the aqueous reaction SiF3(AsH2) + H2O → SiF3(OH) + AsH3, undissociated molecules at 1 mol/L in pure water, no explicit solvent by LC-ωPBE-D3(BJ)/SMD//B3LYP-D4 (remark: checked against only a few measurements) → ΔG at 25 °C -75.3 kJ mol⁻¹
step SiF3(N(CH3)2) + HF → CH3(NHCH3) + SiF4 in aqueous medium, undissociated solutes at 1 mol L⁻¹ in pure water, no explicit solvent molecules by ωB97M-V/SMD//B3LYP-D4 (remark: checked against only a few measurements; the continuum hydrates HF too weakly) → ΔG at 25 °C -59.7 kJ mol⁻¹, ΔE_elec of reaction -56.6 kJ mol⁻¹
transformation of HF plus GeF(OH)(SiH3)2 into GeF2(OH)(SiH3) plus SiH4 under aqueous conditions, undissociated solutes at 1 mol L⁻¹ in pure water, no explicit solvent molecules by LC-ωPBE-D3(BJ)/SMD//B3LYP-D4 (remark: checked against only a few measurements; the continuum hydrates HF too weakly) → ΔG at 25 °C -58.8 kJ mol⁻¹
transformation of HCl plus Sn(OH)3(OSnF3) into SnF3Cl plus Sn(OH)4 under aqueous conditions, undissociated solutes at 1 mol L⁻¹ in pure water, no explicit solvent molecules by LC-ωPBE-D3(BJ)/SMD//B3LYP-D4 (remark: checked against only a few measurements) → ΔG at 25 °C -45.0 kJ mol⁻¹
aqueous reaction C2H10O3Si3 (SMILES C[Si]1(C)O[SiH2]O[SiH2]O1) + H3PO4 → Si(CH3)2(OP(O)(OH)2)(OSiH2OSiH2OH), undissociated solutes at 1 mol L⁻¹ in pure water, no explicit solvent molecules by ωB97M-V/SMD//B3LYP-D4 (remark: checked against only a few measurements) → ΔG at 25 °C 3.0 kJ mol⁻¹, ΔE_elec of reaction -47.3 kJ mol⁻¹
transformation of Si(CH3)3(NHSiH3) plus H2O2 into Si(CH3)3(OOH) plus SiH3(NH2) under aqueous conditions, undissociated solutes at 1 mol L⁻¹ in pure water, no explicit solvent molecules by LC-ωPBE-D3(BJ)/SMD//B3LYP-D4 (remark: checked against only a few measurements) → ΔG at 25 °C -20.1 kJ mol⁻¹
transformation of Br2 plus Cd(OH)(SH)(H2O)2 into SHBr plus CdBr(OH)(H2O)2 under aqueous conditions, undissociated solutes at 1 mol L⁻¹ in pure water, no explicit solvent molecules by ωB97M-V/C-PCM//B3LYP-D4 (remark: checked against only a few measurements) → ΔG at 25 °C -92.8 kJ mol⁻¹
the aqueous reaction SiH2F(SiH3) + H2O → SiHF(OH)(SiH3) + H2, undissociated molecules at 1 mol/L in pure water, no explicit solvent by DLPNO-CCSD(T)/CBS//B3LYP-D4 plus ωB97M-V/SMD solvation (remark: checked against only a few measurements) → ΔG at 25 °C -79.5 kJ mol⁻¹
the aqueous reaction HCl + Zr(OH)(OSiH3)3 → SiH3(OH) + ZrCl(OH)(OSiH3)2, undissociated molecules at 1 mol/L in pure water, no explicit solvent by ωB97M-V/C-PCM//B3LYP-D4 (remark: checked against only a few measurements) → ΔG at 25 °C -16.3 kJ mol⁻¹
transformation of H2O2 plus SiF2(OH)(CH2SiH3) into H2O plus SiF2(OH)(OCH2SiH3) under aqueous conditions, undissociated solutes at 1 mol L⁻¹ in pure water, no explicit solvent molecules by ωB97M-V/C-PCM//B3LYP-D4 (remark: checked against only a few measurements) → ΔG at 25 °C -298.4 kJ mol⁻¹
aqueous-solution reaction H3PO4 + Ga(NH2)2(NH3)(NHGa(NH2)2(NH3)) ⇌ P(O)(OH)2(OGa(NH2)2(NH3)) + Ga(NH2)3(NH3), read left to right, undissociated solutes at 1 mol L⁻¹ in pure water, no explicit solvent molecules by DLPNO-CCSD(T)/CBS//B3LYP-D4 plus ωB97M-V/SMD solvation (remark: checked against only a few measurements) → ΔG at 25 °C -128.7 kJ mol⁻¹